Computed values

* orthorhombic Ge1 Si5 W3 in Fmm2, neutral silicon vacancy (V_Si) (next to 3 Ge, 2 Si and 5 W), 27-atom host supercell, chemical potentials taken from the elemental phases: PET-MAD-S 1.6 (machine-learned potential) formation energy 1.31 eV
* monoclinic Fe1 Ru1 S4 in P2/m, neutral iron antisite on the ruthenium site (Fe_Ru), 24-atom supercell, +1.5% in-plane biaxial strain, (010)-oriented in the ordered crystal's frame, pure-element reservoirs: PBE (remark: doubtful: it includes the strain energy of another functional's geometry) formation energy -0.01 eV
* rhombohedral C3 Ge4 Si7 in R3m, neutral carbon vacancy (V_C) (site 2 of 3), 42-atom host supercell, chemical potentials taken from the elemental phases: PBEsol formation energy -0.62 eV
* cubic Ni2 Si1 Zn3 in Fd-3m, neutral zinc vacancy (V_Zn), 24-atom host supercell, chemical potentials taken from the elemental phases: PBEsol (remark: doubtful: it includes the strain energy of another functional's geometry) formation energy 2.12 eV
* In3NPSb in P3m1, neutral P vacancy, 24-atom cell, from the pure elements: PET-OMat-S (machine-learned potential) formation energy 1.50 eV
* tetragonal ordered Ge0.25Si0.75O2 in P-4, neutral oxygen vacancy (V_O) (next to 1 Ge and 1 Si), 24-atom host supercell, chemical potentials taken from the elemental phases: MACE-MPA-0 (machine-learned potential) formation energy 4.30 eV
* ZrTi3O8 in Pm, neutral O vacancy (site 2 of 8), 24-atom cell, from the pure elements: r2SCAN formation energy 6.32 eV
* trigonal Ge3 Si2 Sn1 in P3m1, neutral interstitial hydrogen (H_i), 48-atom host supercell, chemical potentials taken from the elemental phases: LDA formation energy 0.92 eV
* orthorhombic Cd1 O4 Sn1 Zn1 in Imma, neutral cadmium antisite on the tin site (Cd_Sn), 28-atom host supercell, chemical potentials taken from the elemental phases: PBEsol formation energy 4.41 eV
* rock-salt PaN, neutral interstitial hydrogen (H_i), 32-site supercell, μ_Pa at the Pa-rich limit: r2SCAN formation energy 0.56 eV
* tetragonal Al4 Au1 Cu1 in I422, neutral copper antisite on the gold site (Cu_Au), 24-atom host supercell, chemical potentials taken from the elemental phases: PBEsol formation energy 0.28 eV
* FeCr2O4 in Fd-3m, neutral Li interstitial, 28-atom cell, from the pure elements: revPBE (remark: doubtful: it includes the strain energy of another functional's geometry) formation energy 0.78 eV